MgCa$_2$F$_6$ in P-31m, +3% uniaxial strain parallel to [0001]; PBEsol; static dielectric constant 6.9
Cs$_2$SCl$_4$IBr in I4mm; PBEsol; static dielectric constant 9.4
TlInBr$_2$Cl in P1; PBEsol; static dielectric constant 15.1
RhNaCs2F6 in Fm-3m, biaxially strained by +4.5% in the (001) plane; PBEsol; static dielectric constant 12.3
Ba4Y3BiO10 in P1; PBEsol; static dielectric constant 14.0
potassium hexafluoroarsenate (KAsF$_6$) in R-3; PBEsol; static dielectric constant 7.2
anticotunnite lithium oxide; r2SCAN+D4; static dielectric constant 12.9 [measured: Li2O (Fm-3m): static permittivity 8.8 (polycrystal, 298 K)]
ZnInGaS3Te in P1; PBEsol; static dielectric constant 10.8
BaMgF4 in Cmc21; PBEsol; static dielectric constant 12.0 [measured: BaMgF4 (Cmc21): static permittivity 10 (film)]
ordered Ga$_{0.5}$Al$_{0.5}$P in Cm, with the lattice vectors of GaAlAs$_2$; PBEsol (remark: doubtful); static dielectric constant 12.8
CaGeO3 perovskite in Pnma, +1% uniaxial strain along [001]; PBEsol; static dielectric constant 20.0 [measured: CaGeO3 (perovskite, Pnma): static permittivity 25 (approximate, decompressed high-pressure phase, infrared reflectivity)]
Ba$_2$InO$_3$Br in P4/nmm; PBEsol; static dielectric constant 27.4
ordered Ba$_{0.5}$Ca$_{0.5}$C$_2$N$_2$S$_2$ in C2; PBEsol; static dielectric constant 8.3
KZrF$_5$ in Immm, biaxially strained by -1% in the (001) plane; PBEsol; static dielectric constant 8.3
ordered Mg$_{0.8}$Zn$_{0.2}$S$_{0.4}$Se$_{0.6}$ in Imm2, biaxially strained by +0.75% in the (001) plane; r2SCAN; static dielectric constant 7.1
Mg2LiAlSe4 in Cm, #8; r2SCAN; static dielectric constant 7.2
Sc$_2$H$_2$O$_2$SeS in Pm; r2SCAN; static dielectric constant 11.4
LuBiO$_3$ in R3c; r2SCAN; static dielectric constant 26.9
Ba$_2$ScAuO$_4$ in P4/mmm, with the lattice vectors of Ba$_2$ScAgO$_4$; PBEsol; static dielectric constant 21.5
LiHgBiF$_6$ in P3; r2SCAN (remark: doubtful: two programs disagree under PBEsol); static dielectric constant 35.6
Li$_2$LaAlO$_4$ in I-42m, biaxially strained by +2.4% in the (110) plane; PBEsol; static dielectric constant 15.3
Sc2AlGaN4 in C2/m; PBEsol; static dielectric constant 37.0
cadmium gallate (CdGa$_2$O$_4$) in P-42m, (001)-plane biaxial strain: +2.4%, cell clamped out of plane; r2SCAN; static dielectric constant 7.7
Rb$_2$CaCl$_2$I$_2$ in I4/mmm, biaxially strained by +1% in the (001) plane; PBEsol; static dielectric constant 8.6